| compound | space group | theory | calculated band gap [eV] | measured |
|---|---|---|---|---|
| wurtzite zinc oxide | P6$_{3}$mc | PBE0@PBE | 3.3 | band gap = 3.3 eV (hexagonal) |